Computed values

Task: estimate the DFT (PBEsol) result for SiPd2 (I4/mmm) (+2.25% [100]/[001] shear strain).
Answer: density of states within about 0.2 eV of the Fermi level 0.351 states/eV per atom, energy relative to the unstrained cell 1.559 meV/atom and shear stress 1.600 GPa

Q: What does r2SCAN meta-GGA give for HgAgCuSiSe2Te2 (C2)?
A: The volume is 26.9 Å³/atom.